{"formula": "ordered Sn1.5Si1.5N4", "sg": "C2", "case": "Ga(Si) defect (site 2 of 2), 1 in 6", "xc": "hybrid DFT (HSE06)", "remark": "doubtful: it includes the strain energy of another functional's geometry", "substitution energy [eV]": 2.71}
{"formula": "BaPdO3", "sg": "P63mc", "case": "(11-20) surface, 11.3 Å film", "xc": "r2SCAN+rVV10", "E_vac − E_CBM [eV]": 3.65}
{"formula": "intermetallic Rh5Cu(1 1 0)", "sg": "P4/mmm", "case": "7.6 Å film", "xc": "DFT (LDA)", "density of states within about 0.2 eV of the Fermi energy [states/eV per atom]": 1.799}
{"formula": "ScAl2N3", "sg": "Cm", "case": "Mg substituting for Sc (site 2 of 2), 1 in 6", "xc": "SCAN+rVV10", "remark": "doubtful: it includes the strain energy of another functional's geometry", "substitution energy [eV]": 3.58}
{"formula": "NbW3S5Se3", "sg": "P3m1", "case": "neutral V(W) defect (site 3 of 3), 36-atom cell", "xc": "HSE06+D3(BJ)", "density of states within about 0.4 eV of the Fermi energy [states/eV per atom]": 0.264}
{"formula": "BeZn3SeS3", "sg": "R3m", "xc": "DFT (PBEsol)", "volume [A^3/atom]": 18.6}
{"formula": "lithium rhodium selenide LiRhSe2", "sg": "P-3m1", "case": "(10-10) facet, 16.3 Å film", "xc": "N12", "surface energy σ [J m⁻²]": 0.68}
{"formula": "hafnium titanium silicide HfTi2Si2", "sg": "P4/mbm", "case": "(1 0 0) facet, 10.3 Å film", "xc": "MGGAC", "work function Φ [eV]": 4.06}
{"formula": "CaRuO3", "sg": "R-3c", "case": "(11-20) surface, 11.0 Å film", "xc": "hybrid DFT (HSE06)", "remark": "doubtful", "E_vac − E_CBM [eV]": 4.41}
{"formula": "W3Se2Te4", "sg": "P-6m2", "case": "I(Se) defect, 1 in 8", "xc": "HSEsol", "calculated HOMO-LUMO energy gap ΔEHL [eV]": 0.000}
{"formula": "intermetallic Hf2Ga5", "sg": "P4/mbm", "xc": "DFT (PBEsol)", "lowest zone-center optical phonon frequency (negative if imaginary) [cm-1]": 53.88}
{"formula": "BaCdOSe", "sg": "P6_3mc", "case": "Cu(Cd) defect, 1 in 8", "xc": "vdW-DF2", "net spin magnetic moment per cell [μB]": 0.999, "largest local spin magnetic moment μ_spin [μB]": 0.355}